DFT results

NaAsS2 (C2/c), (001) slab, 11.0 Å film by vdW-DF2 → electron affinity (EA) 4.24 eV
Al2AsSb (R-3m), tellurium on the antimony site, 1 in 13 by HSE06 (remark: doubtful) → energy of substitution -0.60 eV
SrCa2Ga2 (I4/mmm), (100) surface, 14.5 Å film by HSEsol (remark: doubtful: it includes the strain energy of another functional's geometry) → surface energy γ 0.56 J/m2
InAlO2 (R-3m), neutral In vacancy, 28-atom cell by AK13 (remark: doubtful) → total spin magnetic moment of the cell 0.951 Bohr magnetons